Calculated properties

At the r2SCAN+rVV10 level, dipotassium tetraiodozincate (space group #4) shows a ΔEf of -1.27 eV atom⁻¹.
According to DFT-r2SCAN, Cs2NaFeAs2 (space group #72) has a density of 4.47 g/cm3, a ΔE vs. competing phases of -21 meV/atom and a crystal binding energy relative to isolated atoms of 2.64 eV atom⁻¹.
At the PBEsol+DMFT at 600 K with a fixed double counting, paramagnetic level, HfFe5 (space group #216) (double counting: fixed, kelvin: 600) shows a DMFT-calculated electronic gap of the paramagnet of 0.0 eV, a largest screened local moment along one axis from paramagnetic DMFT of 2.5 Bohr magnetons and a largest DMFT instantaneous local moment m_inst along the spin quantisation axis of 2.76 Bohr magnetons.
According to DFT-r2SCAN, Al2SnTe4 (space group C2/c) has a computed smallest direct band-gap energy Eg,dir of 1.67 eV.